| Compound | Symmetry | System | Functional | Remark | Result | expt. |
|---|---|---|---|---|---|---|
| Zn₄Cd₆SeSTe₈ | P1 | (001) biaxial strain, ε = +1% | DFT (r2SCAN) | - | mean electron effective mass 0.10 m_e | - |
| Li₄RhO₄ | I4/m | - | DFT-PBEsol | - | volume 10.3 Å³/atom | - |
| CdGa₄Sb₄S | R3m | uniaxial strain ε = +1.6% along [112̄0] | MACE-MPA-0 (machine-learned potential) | - | energy relative to the unstrained cell 1.388 meV/atom; uniaxial stress, positive in tension 0.950 GPa | - |
| RbCuF₆ | R3̄m | - | hybrid DFT (HSE06) | - | volume 16.1 Å³/atom | - |
| Fe5Ge | P-3m1 | - | DFT (r2SCAN) | - | volume 11.9 Å³/atom | - |
| Cd2Hg4S3Se3 | P3m1 | - | DFT (r2SCAN) | - | volume 27.7 Å³/atom | - |
| Ga₄P₃F₃ | Cm | - | GLLB-SC | doubtful: the cells may differ in a second way, such as a distortion that only some of them made, so their differences needn't come from the stated change | hole mass (harmonic mean over directions) 0.333 m_e | - |
| BaSrYVO₆ | I4̄ | - | DFT-PBEsol | - | calculated band gap 1.67 eV | - |
| PbCuSeF | P4/nmm | - | hybrid DFT (HSE06) | - | volume 18.6 Å³/atom | - |
| UAs₂ (uranium diarsenide) | P4/nmm | - | rVV10 | - | net magnetic moment 0.52 μB/atom | - |
| ZrCdAl2 | P4/mmm | - | DFT-PBEsol | - | elastic Debye temperature 429.9 K | - |
| Ag₇Al₃ | C2/m | strained +2.25% in shear between [001] and [010] | DFT (r2SCAN) | - | energy relative to the unstrained cell 1.610 meV/atom; shear stress 1.368 GPa | - |
| Mg₂Hg₂SSe₃ | R3m | - | r²SCAN+rVV10 | - | volume 26.6 Å³/atom | - |
| WSnS₄ | Cm | - | DFT (r2SCAN) | - | calculated band gap 0.00 eV | - |
| Pb₂Sb₂S₃Po₂ | P3̄m1 | - | hybrid DFT (HSE06) | doubtful: it includes the strain energy of another functional's geometry | formation energy -0.31 eV/atom | - |
| Ta₃Zr₂CN₄ | P3m1 | - | hybrid DFT (HSE06) | - | volume 11.4 Å³/atom | - |
| BiSbS₃ | - | 2D sheet | DFT-PBEsol | - | ionization energy 5.89 eV | - |
| Mn₆N | P3̄1m | - | SevenNet-l3i5 (machine-learned potential) | - | formation energy -0.10 eV/atom | - |
| Be₂Ag₄SiGeSe₈ | Amm2 | - | DFT (r2SCAN) | doubtful | hole mass (harmonic mean over directions) 0.269 m_e | - |
| AgPb₂As₃ | Cc | - | hybrid DFT (HSE06) | - | calculated band gap 0.00 eV | - |
| LiTePSe | R3m | - | SCAN+rVV10 | - | formation energy -0.25 eV/atom | - |
| Y₂S₃ (yttrium sesquisulfide) | Fddd | - | hybrid DFT (HSE06) | - | onset of strong absorption (10 per μm) 3.561 eV; reflectance at 589 nm 17.78 %; refractive index at 589 nm 2.458; extinction coefficient at 589 nm 0.000; refractive index at 193 nm 2.580; extinction coefficient at 193 nm 1.323 | Y2S3 (P21/m): refractive index 2.61 (at 589 nm) |
| Ag3PSe4 | P-43m | - | hybrid DFT (HSE06) | doubtful | calculated band gap 0.38 eV | - |
| Hf₃ZrCN₂ | R3m | - | v2-sregTM | doubtful: the cell's symmetry or starting geometry may have kept it from a lower structure | density of states within about 0.2 eV of the Fermi level 0.547 states/eV per atom | - |